First-principles data

compound	space group	method	bulk modulus [GPa]
Zr2LaKO6	Fm-3m	PBE	158